Within LDA, tetragonal Cu2CaSiS4 (I-42m, #121) is found to have a bulk modulus B of 75 GPa.